Calculated properties

1. hcp Au: EAM (force field) wavenumber of the lowest-lying optical phonon at the Brillouin zone centre (negative if imaginary) 49.36 cm⁻¹